When a neutral O vacancy (next to 2 Ti) in Ba3Ti2SnO9 [Cmm2] (30-atom cell) is calculated with DFT-PBEsol, the M_tot per cell is 1.919 Bohr magnetons and the max. atomic spin moment ms is 0.224 Bohr magnetons.
We ran r²SCAN+D3(BJ) on Sn-site Sb (site 2 of 2) in Sn2PtS3Se3 [P3m1] (1 in 8) (remark: doubtful: the moment doesn't fit the electron count, so bands are partly filled on this k-mesh) and found that its M_tot per cell is 0.556 Bohr magnetons and its max. atomic spin moment ms is 0.085 Bohr magnetons.
We ran SCAN+rVV10 on N-site Si in Sc3NO3 [P21/m] (1 in 4) and found that its M_tot per cell is 1 Bohr magnetons and its max. atomic spin moment ms is 0.217 Bohr magnetons.
We ran DFT-r2SCAN on neutral Nb on the Mo site (site 2 of 2) in a sheet of NbMo2Se6 (27-atom cell) (remark: doubtful: the moment doesn't fit the electron count, so bands are partly filled on this k-mesh) and found that its M_tot per cell is 3.738 Bohr magnetons and its max. atomic spin moment ms is 0.409 Bohr magnetons.
We ran DFT-PBEsol on a neutral Y-on-In antisite (site 2 of 2) in CsYIn2Cl6 [R3] (30-atom cell) and found that its M_tot per cell is 2.001 Bohr magnetons and its max. atomic spin moment ms is 0.441 Bohr magnetons.
When the neutral H interstitial in CsScHgF6 [P312] (27-atom cell) is calculated with DFT (LDA), the M_tot per cell is 1 Bohr magnetons and the max. atomic spin moment ms is 0.543 Bohr magnetons.
When W-site Mg in WO3 [P-421m] (1 in 8) is calculated with DFT-r2SCAN, the M_tot per cell is 2 Bohr magnetons and the max. atomic spin moment ms is 1.216 Bohr magnetons.
We ran r²SCAN+D3(BJ) on Ge-site Li in GeS2 [P42/nmc] (1 in 8) (remark: doubtful) and found that its M_tot per cell is 0.114 Bohr magnetons and its max. atomic spin moment ms is 0.012 Bohr magnetons.
We ran HISS on Hg-site Cu in Cd2HgS3 [P1] (1 in 6) and found that its M_tot per cell is 1 Bohr magnetons and its max. atomic spin moment ms is 0.565 Bohr magnetons.
When a neutral O vacancy (7-fold site) in Cs4FeO3 [P-1] (32-atom cell) is calculated with DFT-r2SCAN (remark: doubtful: the moment doesn't fit the electron count, so bands are partly filled on this k-mesh), the M_tot per cell is 14.17 Bohr magnetons and the max. atomic spin moment ms is 3.256 Bohr magnetons.
We ran DFT-r2SCAN on S-site P in Cs2CdS2 [Ibam] (1 in 12) and found that its M_tot per cell is 1 Bohr magnetons and its max. atomic spin moment ms is 0.544 Bohr magnetons.
We ran r²SCAN+rVV10 on Sn-site Fe in Ruddlesden–Popper Ba3Sn2O7 (1 in 4) and found that its M_tot per cell is 4 Bohr magnetons and its max. atomic spin moment ms is 3.292 Bohr magnetons.
When a neutral P vacancy (site 1 of 4) in ordered AlP0.75As0.25 [Amm2] (32-atom cell) is calculated with r²SCAN+D4 (remark: doubtful), the M_tot per cell is 1 Bohr magnetons.
We ran r²SCAN+rVV10 on substitutional Ir in hcp Ni (1 in 36) (remark: doubtful) and found that its M_tot per cell is 25.14 Bohr magnetons.
When Sc-site Pb in zircon-type ScVO4 (25% Pb) is calculated with r²SCAN+rVV10 (remark: doubtful: the moment doesn't fit the electron count, so bands are partly filled on this k-mesh), the M_tot per cell is 0.825 Bohr magnetons and the max. atomic spin moment ms is 0.183 Bohr magnetons.
When S-site P in Cd2OS [I-42d] (12.5% P) is calculated with DFT-PBEsol, the M_tot per cell is 1.001 Bohr magnetons and the max. atomic spin moment ms is 0.231 Bohr magnetons.
We ran DFT-PBEsol on Cu-site Pb in 2H delafossite YCuO2 (1 in 8) (remark: doubtful: the moment doesn't fit the electron count, so bands are partly filled on this k-mesh) and found that its M_tot per cell is 0.735 Bohr magnetons and its max. atomic spin moment ms is 0.165 Bohr magnetons.
We ran DFT-HSE06 on Al-site Zn (site 4 of 5) in GaAl5P5As [P3m1] (1 in 20) (remark: doubtful) and found that its M_tot per cell is 0.000 Bohr magnetons and its max. atomic spin moment ms is 0.000 Bohr magnetons.
When Zn-site Co (6-fold site) in Zn2TiO4 [P4322] (1 in 8) is calculated with DFT-PBEsol, the M_tot per cell is 3 Bohr magnetons and the max. atomic spin moment ms is 2.507 Bohr magnetons.
We ran DFT-r2SCAN on B-site Zn in beta-KBH4 (1 in 8) and found that its M_tot per cell is 1 Bohr magnetons and its max. atomic spin moment ms is 0.123 Bohr magnetons.
When a neutral In vacancy (site 3 of 5) in In5GaN6 [Cm] (36-atom cell) is calculated with DFT (LDA), the M_tot per cell is 2.991 Bohr magnetons and the max. atomic spin moment ms is 0.768 Bohr magnetons.
When Sr-site K in SrPdF4 [I4/mcm] (1 in 4) is calculated with r²SCAN+rVV10, the M_tot per cell is 1 Bohr magnetons and the max. atomic spin moment ms is 0.195 Bohr magnetons.
We ran DFT-HSE06 on Si substituting for As in Ga7AlP6As2 [Cmm2] (1 in 4) (remark: doubtful) and found that its M_tot per cell is 1 Bohr magnetons.
When In-site Sn (site 1 of 8) in ordered InP0.75Sb0.25 [P1] (1 in 16) is calculated with MS1 (remark: doubtful: the moment doesn't fit the electron count, so bands are partly filled on this k-mesh), the M_tot per cell is 0.550 Bohr magnetons and the max. atomic spin moment ms is 0.100 Bohr magnetons.
We ran DFT-PBEsol on Te-site Bi in Ga2S2Te [I41md] (1 in 8) and found that its M_tot per cell is 1 Bohr magnetons and its max. atomic spin moment ms is 0.330 Bohr magnetons.
When Si-site Au in orthorhombic MgSiN2 (12.5% Au) is calculated with DFT-r2SCAN, the M_tot per cell is 3 Bohr magnetons and the max. atomic spin moment ms is 0.644 Bohr magnetons.
We ran DFT-PBEsol on vanadium-site Cr in VOF2 [Cc] (1 in 8) and found that its M_tot per cell is 9 Bohr magnetons and its max. atomic spin moment ms is 2.196 Bohr magnetons.
When a neutral Sb vacancy (site 1 of 3) in In6Ga2As5Sb3 [Cm] (32-atom cell) is calculated with r²SCAN+D4 (remark: doubtful: the moment doesn't fit the electron count, so bands are partly filled on this k-mesh), the M_tot per cell is 0.569 Bohr magnetons and the max. atomic spin moment ms is 0.101 Bohr magnetons.
When a neutral I vacancy in Rb2MnI6 [Fm-3m] (36-atom cell) is calculated with r²SCAN+rVV10, the M_tot per cell is 13 Bohr magnetons and the max. atomic spin moment ms is 4.058 Bohr magnetons.
We ran DFT-r2SCAN on Sn-site In (site 1 of 3) in ordered Sn0.1875Ge0.6875Si0.125 [P3m1] (1 in 9) (remark: doubtful) and found that its M_tot per cell is 0.107 Bohr magnetons and its max. atomic spin moment ms is 0.011 Bohr magnetons.
When Ge-site vanadium in Ge2As2Te5 [P-3m1] (1 in 8) is calculated with rVV10, the M_tot per cell is 3 Bohr magnetons and the max. atomic spin moment ms is 2.514 Bohr magnetons.
When a neutral Ba vacancy in Ba2YbTaO6 [I4/mmm] (30-atom cell) is calculated with DFT-r2SCAN (remark: doubtful: the cells may be in different spin or electronic states, so their differences needn't come from the stated change), the M_tot per cell is 5 Bohr magnetons.